First-principles data

formula & symmetry & system & functional & result \\
\hline
Hf2Fe7 & C2/m & (001) surface & DFT-r2SCAN & WF 4.6 eV \\
Ag2HfTe3 & C2/m & carriers: electrons & HSE06 with spin-orbit coupling where it matters, over all directions & electron effective mass 0.95 m0 \\